ilmenite NaBiO3 (R-3)
functional: DFT-r2SCAN
mean surface energy of the equilibrium shape: 0.60 J/m²
share of the equilibrium shape on its main form of face: 41 %
flatness of the equilibrium shape: 2.63
elongation of the equilibrium shape: 1
sphericity of the equilibrium shape: 0.81
formation energy of a 5 nm particle: -1.197 eV per atom

TbCuS2 (P2_1/c)
functional: DFT-r2SCAN
mean surface energy of the equilibrium shape: 0.61 J/m²
share of the equilibrium shape on its main form of face: 35 %
flatness of the equilibrium shape: 1.23
elongation of the equilibrium shape: 1.06
sphericity of the equilibrium shape: 0.89
formation energy of a 5 nm particle: -1.524 eV per atom